Calculated properties

aluminium phosphide (P42/mnm, no. 136), biaxially strained by +1.5% in the (100) plane by DFT-PBEsol → V/N 21.6 Å³ per atom
Cd2Pb2AsP2Sb (C2, no. 5) by DFT (LDA) → V/N 28.8 Å³ per atom
NbZn2Ga (P4/mmm) by rMS-RPBEl → V/N 15.0 Å³ per atom
Fe6InSi (P4/mmm, no. 123) by SOGGA11 → V/N 13.1 Å³ per atom